Simulation summary

[PBEsol0] Y₂ScAlO₆ (space group #187), 3 GPa: calculated Eg^dir = 5.588 eV